Within HSE06+D3, ordered Hf0.4Zr0.6Se2 (space group C2/m) is found to have an average interlayer distance d of 6.319 Å.

Within r²SCAN+D3(BJ), ordered HfSe1.25Te0.75 (space group Pm) is found to have an average interlayer distance d of 6.528 Å.

Within r²SCAN+D3(BJ), Sb6 Se4 Te5 (space group C2/m) is found to have an average interlayer distance d of 10.21 Å.

ordered Hf0.8Zr0.2Se2 (space group C2/m) was studied in HSE06+D3, where its average interlayer distance d equals 6.325 Å.

Cu1 Ni1 S4 (space group C2/c) was studied in r²SCAN+rVV10, where its average interlayer distance d equals 3.489 Å.

Nb1 S6 Sn2 (space group C2/m) was studied in r²SCAN+D3(BJ), where its average interlayer distance d equals 5.827 Å.

Within HSE06+D3, Se10 Sn4 Ti1 (space group C2/m) is found to have an average interlayer distance d of 6.307 Å.

Within r²SCAN+rVV10, NiPSe3 (space group C2/m) (remark: not the ground state) is found to have an average interlayer distance d of 6.604 Å.

Bi2Sb3GaTe9 (space group Cm) was studied in r²SCAN+D3(BJ), where its average interlayer distance d equals 10.34 Å.

Within r²SCAN+D3(BJ), S2 Se4 Zr3 (space group C2/m) is found to have an average interlayer distance d of 6.109 Å.

Within r²SCAN+rVV10, Mn1 Pt2 Se6 (space group C2/m) is found to have an average interlayer distance d of 5.855 Å.

Mo5S3Se7 (space group Cm) was studied in r²SCAN+D3(BJ), where its average interlayer distance d equals 6.420 Å.

Within r²SCAN+D3(BJ), Nb1 Te6 Zr2 (space group C2/m) is found to have an average interlayer distance d of 7.005 Å.

Hf1 S9 Se1 Sn4 (space group Cm) was studied in r²SCAN+D3(BJ), where its average interlayer distance d equals 5.991 Å.

Hf1 Se4 Sn1 (space group P21/m) was studied in HSE06+D3, where its average interlayer distance d equals 6.375 Å.

ZrSn3Se8 (space group P2/m) was studied in HSE06+D3, where its average interlayer distance d equals 6.355 Å.